We ran r2SCAN on Bi3Cd4Na2K2As (I4mm, #107) and found that its ΔE_f is -0.39 eV/atom.

We ran SevenNet-0+D3(BJ) (machine-learned potential) on molybdenum dioxide (R3m, #160) and found that its lowest zone-center optical phonon frequency (negative if imaginary) is 386.5 cm⁻¹.

When Sc6O (P-31m) is calculated with SevenNet-l3i5 (machine-learned potential), the G_Hill is 41.48 GPa, the modulus of elasticity (Hill average) is 113.0 GPa, the elastic stiffness constant C11 is 199.4 GPa, the elastic stiffness constant C12 is 112.7 GPa, the elastic stiffness constant C13 is 107.1 GPa and the elastic stiffness constant C33 is 183.1 GPa.

We ran r2SCAN on TaSe4 (P4/mcc, #124) (remark: without LO-TO splitting) and found that its highest-frequency Γ mode without LO–TO splitting is 224 cm⁻¹.

When mohite (dicopper tin trisulfide) (at 3 GPa) is calculated with PET-MAD-S 1.6 (machine-learned potential) (remark: without LO-TO splitting), the highest-frequency Γ mode without LO–TO splitting is 369 cm⁻¹.

When Zr2N2Te (P63/mmc) (at 10 GPa) is calculated with PBEsol, the lowest zone-center optical phonon frequency (negative if imaginary) is 82.84 cm⁻¹.

We ran r2SCAN on SnZnAg2S3Te (Cm, #8) and found that its lowest zone-center optical phonon frequency (negative if imaginary) is 40.96 cm⁻¹.

We ran PBEsol on ZnPt3CaSr (R3m, #160) and found that its lowest zone-center optical phonon frequency (negative if imaginary) is 75.56 cm⁻¹.

We ran HSE06 on CdSiN2 (I-42d) and found that its calculated band gap E_g is 3.06 eV.

When Ni4CoFeMn6 (I4/mmm, #139) is calculated with PBEsol, the volume is 11.5 Å³ per atom.

We ran r2SCAN on Bi5In2Ga3 (I-4m2, #119) (+0.8% (100) biaxial strain) and found that its length of lattice vector c is 32.88 Å, its crystal density is 7.049 g cm⁻³, its average distance from each atom to its closest neighbor is 2.805 Å, its shortest bond length from Ga to its first coordination sphere is 2.775 Å, its maximum first-shell Ga–neighbour separation r_max is 2.791 Å and its out-of-plane strain ε_⊥ for the (100) orientation is -0.617 %.

We ran PBEsol on Mg4SSeTe2 (P3m1, #156) and found that its static k value is 8.0.

When Ni2Ta (Cmmm, #65) (using the TaRh2 cell parameters) is calculated with PET-OMat-S (machine-learned potential), the lowest zone-center optical phonon frequency (negative if imaginary) is 58.27 cm⁻¹.

We ran HSE06+D3 on ZnAt2 (P-3m1) and found that its maximum phonon frequency at Γ (simulation cell) is 147.5 cm⁻¹.

We ran Hartree-Fock+SOC on HfSr2S4 (Pbam, #55) (-0.5% [010] uniaxial strain) and found that its calculated band gap E_g is 8.70 eV.

When W5TaTi2 (C2/m, #12) (+4.5% (001) biaxial strain) is calculated with r2SCAN, the N(E) within ~0.2 eV of E_F is 0.776 states/eV per atom, the strain energy per atom is 58.05 meV per atom and the avg. in-plane stress (+ = tension) is 13.37 GPa.